First-principles data

Formula; Case; Theory; Shortest nonbonded distance from adsorbate Ru to surface H [Å]; Largest change in Ru-C bond length on adsorption [Å]
RuCp2 adsorbed on hydroxylated α-Al2O3(1-102), with 4.1 terminal OH and 4.1 bridging OH per nm²; coverage 0.82 per nm², intact; r²SCAN+rVV10; 2.89; 0.031